triniobium germanide(120) (P42/n) was studied in r²SCAN, where its surface energy equals 2.2 J m-2.

Within r²SCAN, the (02-21) surface of Pb2HfSnO6 (R3) is found to have a surface energy of 1.1 J m-2.

Within r²SCAN, orthorhombic MnCoGe(210) is found to have a surface energy of 1.6 J m-2.

The (10-1) surface of Co3Sn4 (C2/m) was studied in r²SCAN, where its surface energy equals 0.9 J m-2.

The (116) surface of V2Re (I4/mmm) was studied in LDA, where its surface energy equals 3.8 J m-2.

tetragonal bismuth iron oxide(212) was studied in r²SCAN+U+rVV10 (remark: may be polar), where its surface energy equals 1.1 J m-2.

The (01-15) surface plane of Sr3Sc4O9 (strontium scandium oxide) (R3) was studied in r²SCAN, where its surface energy equals 1.2 J m-2.

Within r²SCAN, the (110) surface of Pt3Sb (Pm-3m) is found to have a surface energy of 0.3 J m-2.

Within r²SCAN, the (01-13) surface plane of Ga2Ti4N3 (gallium titanium nitride) (P-3m1) is found to have a surface energy of 1.3 J m-2.

Within r²SCAN, the (011) surface plane of Zr36Ni11BiN12 (zirconium nickel bismuth nitride) (Pmm2) (non-spin-polarized) is found to have a surface energy of 1.9 J m-2.

Within r²SCAN, Lu2BiSc(BO3)4(001) (P1) is found to have a surface energy of 0.8 J m-2.

Within PBEsol, the (001) surface plane of Ho2Pt intermetallic (Pnma) is found to have a surface energy of 1.1 J m-2.